First-principles data

monoclinic BaFeSeO6 in No. 5, 90-degree spiral spin configuration
functional: LDA+U
net magnetization: 0.00 Bohr magnetons per atom

MnNi7 in I4/mmm
functional: PBEsol
net magnetization: 0.92 Bohr magnetons per atom